r²SCAN gives Sb substituting for Si in Sr3Fe3Si2NbO14 in P321 (1 in 6) (remark: not the ground state; doubtful) a substitution energy of 6.46 eV.